Computed values

adsorbate-free Ru(0001) paired with hydroxylated monoclinic-phase ZrO2(-111) bearing 4.5 bridging OH per square nanometre, initial uptake of bis(ethylcyclopentadienyl)ruthenium after the inhibitor bis(dimethylamino)dimethylsilane (100 Pa; a layer with a one-molecule gap in each cell wherever it stays), precursor pressure at the surface 10 Pa | transition-state theory on r2SCAN+rVV10 (no better than guessing on published processes) (remark: this method missed its lab check on sticking probabilities; first steps on ideal surfaces, not a film's selectivity; this approach missed its lab check on selectivity; uptake on Ru(0001) may be too high; uptake on ZrO2 may be too low) | log10 of the uptake rate on Ru(0001) over that on ZrO2 (150 °C) 24.6 | log10 of the uptake rate on Ru(0001) over that on ZrO2 (250 °C) 21.0